Calculated properties

r²SCAN gives aluminum-site indium (InAl) in ScRhGaAl<sub>4</sub> (space group P4/mmm, no. 123) (substituted fraction x = 1/16) a DOS near E<sub>F</sub> (about ±0.4 eV) of 0.269 states/eV per atom.

r2SCAN+D3(BJ) predicts that Hf<sub>2</sub>ZrS<sub>3</sub>Se<sub>3</sub> (space group R3, no. 146) has a volume per atom of 24 Å³/atom.

r2SCAN+SOC gives Bi<sub>3</sub>Se<sub>4</sub> (space group R-3m, no. 166) a DOS near E<sub>F</sub> (about ±0.4 eV) of 0.327 states/eV per atom.

GGA-PBEsol gives titanium-site antimony (SbTi) in TiSnS<sub>2</sub>Se<sub>2</sub> (space group Imm2, no. 44) (substituted fraction x = 1/6) an energy of substitution of 2.9 eV.

r²SCAN gives HfTiGe<sub>4</sub>(110) (space group C2/m, no. 12) (thickness t = 5.9 Å) a work function φ of 4.1 eV.

HSE06+BSE predicts that LaScO2S (space group Cmcm) (remark: doubtful) has an E<sub>b</sub> (lowest direct exciton) of 0.409 eV, a lowest dipole-allowed exciton energy of 3.224 eV and a refractive index at 589 nm including excitonic effects of 2.536.

GGA-PBEsol predicts that gallium-site aluminum (AlGa) (site 3 of 3) in FeGa (space group R-3m, no. 166) (substituted fraction x = 1/13) has an a-axis length of 12.24 Å, a cell parameter along the c axis of 7.569 Å, an average of the 13 shortest interatomic distances from the doping site of 2.715 Å and a volume change per atom of -0.201 %.

HSE gives Ba<sub>2</sub>Au<sub>4</sub>ZnGe<sub>3</sub> (space group P-4m2, no. 115) an elastic stiffness c33 of 102.3 GPa, an elastic stiffness c44 of 37.05 GPa and a polycrystalline Poisson's ratio ν (Hill average) of 0.307.

PBEsol+DMFT gives Sc substituting for Mo in Ba2NbMoO6 (space group Fm-3m) (1 in 4) a maximum dynamically screened moment of a d shell in the paramagnetic state of 2.596 μB and a maximum short-time (τ = 0) d-shell moment of 2.814 μB.

r²SCAN predicts that Sr<sub>2</sub>Ca<sub>2</sub>Mg(110) (space group I4/mmm, no. 139) (thickness t = 11.7 Å) has a work function φ of 2.7 eV.

PET-OMAD-S (machine-learned potential) predicts that MgRh<sub>5</sub>Zn<sub>4</sub>(110) (space group P4/mmm, no. 123) (thickness t = 8.5 Å) has a surface energy γ of 1.8 J/m^2.

PBEsol+D3(BJ) predicts that NaPSe<sub>3</sub>(100) (space group P-1, no. 2) (thickness t = 17.6 Å) has an electron affinity χ of 4.2 eV.

GGA-PBEsol gives LaIrRhSnP(100) (space group P4/nmm, no. 129) (thickness t = 6.2 Å) a surface energy γ of 1.3 J/m^2.

MS-B86bl predicts that HfRuNiZn (space group Pmmm) has a DOS near E<sub>F</sub> (about ±0.4 eV) of 0.257 states/eV per atom.

HSE06+BSE gives SiSSe (space group P21/c) an E<sub>b</sub> (lowest direct exciton) of 0.670 eV and a refractive index at 589 nm including excitonic effects of 2.392.

r²SCAN predicts that ScCo2Mg (space group Cmcm) (remark: doubtful: the cells may be in different spin or electronic states, so their differences needn't come from the stated change) has a DOS near E<sub>F</sub> (about ±0.4 eV) of 0.766 states/eV per atom, a VRH shear modulus G of 63.25 GPa and an E<sub>VRH</sub> of 160.6 GPa.

GGA-PBEsol gives aluminum-site niobium (NbAl) (site 3 of 3) in Al<sub>4</sub>CO<sub>4</sub> (space group Cmc2<sub>1</sub>, no. 36) (4.17% Nb doping) (remark: doubtful: differences from other cells or methods may come from unequal k-meshes, smearings or other settings) a highest spin moment of any atom of 0.800 μB.

LDA predicts that MgRuIrGe(110) (space group F-43m, no. 216) (thickness t = 4.3 Å) (remark: doubtful: it includes the strain energy of another functional's geometry) has a surface energy γ of 2.0 J/m^2.

vdW-DF2 gives aluminum-site mercury (HgAl) in AgCd<sub>2</sub>AlS<sub>4</sub> (space group I-42m, no. 121) (substituted fraction x = 1/4) (remark: doubtful: the moment doesn't fit the electron count, so bands are partly filled on this k-mesh) a total spin magnetic moment of the cell of 0.574 μB and a highest spin moment of any atom of 0.055 μB.

GGA-PBEsol gives VPt3 (space group Pm-3m) a DOS near E<sub>F</sub> (about ±0.4 eV) of 1.024 states/eV per atom, a spin polarization near the Fermi level of 65.57 % and a highest spin moment of any atom of 1.430 μB. In experiments on VPt3 (phase not stated), the ordered moment is 1 μB (for V, 1.7 K, atomically ordered).

r²SCAN predicts that MnCoPt<sub>2</sub>Ni<sub>2</sub>(001) (space group P2/m, no. 10) (thickness t = 12.7 Å) has a DOS near E<sub>F</sub> (about ±0.2 eV) of 0.589 states/eV per atom, a spin polarization near the Fermi level of -40.57 % and a highest spin moment of any atom of 3.812 μB.

PET-OMat-S (machine-learned potential) predicts that RhPdBi<sub>4</sub> (space group P4/mmm, no. 123) has a VRH shear modulus G of 29.49 GPa, an E<sub>VRH</sub> of 79.28 GPa, an elastic stiffness c11 of 121.5 GPa, an elastic stiffness c12 of 77.44 GPa, an elastic stiffness c13 of 57.49 GPa and an elastic stiffness c33 of 136.0 GPa.

GGA-PBEsol predicts that LaGaSe<sub>2</sub>(001) (space group Cmcm, no. 63) (thickness t = 8.4 Å) has a work function φ of 3.6 eV.

HSE gives CaPd<sub>2</sub>Sn (space group P6<sub>3</sub>/mmc, no. 194) a DOS near E<sub>F</sub> (about ±0.4 eV) of 0.398 states/eV per atom.